{"formula": "hexagonal Ti5ZnBi3", "sg": "P6_3/mcm", "xc": "PBEsol, quasi-harmonic to first order", "average linear thermal expansion coefficient at 300 K (PBEsol) [×10⁻⁶ K⁻¹]": 11.8, "average α_L (PBEsol, 300–1000 K) [×10⁻⁶ K⁻¹]": 12.5, "average Grüneisen parameter at 300 K (PBEsol)": 1.81, "(∂P/∂T)_V at 300 K from PBEsol [MPa/K]": 3.88}